crystal	symmetry	case	functional	conduction band minimum below the vacuum level [eV]	experiment
GeSiO<sub>4</sub>	No. 31	(100) surface plane, thickness t = 7.0 Å	GGA-PBE	5.90	-
boron monophosphide	-	(110)-oriented film, approximately 10 Å thick, with N on the outermost P sites	GGA-PBE	4.19	-
Sb2Se3	Pnma	sheet, 2 layers	HSE06 hybrid DFT	4.10	Sb2Se3 (Pnma): electron affinity = 4.15 eV
Ga<sub>3</sub>Al<sub>2</sub>PAs<sub>4</sub>	No. 160	(11-20) surface plane, thickness t = 8.1 Å	PBE+D3(BJ)	3.93	-
SnGe<sub>2</sub>	No. 156	(11-20) surface plane, 6.3 Å film with H-terminated surfaces	GGA-PBEsol	3.65	-
epsilon-lutetium sesquisulfide	-	(0001) surface plane, thickness t = 9.0 Å	r2SCAN meta-GGA	4.51	-
InAlAsSb	No. 160	(11-20) surface plane, thickness t = 4.4 Å	GGA-PBE	3.69	-
zinc-blende boron monoarsenide	-	(110) surface plane, thickness t = 11.9 Å	r2SCAN meta-GGA	4.89	-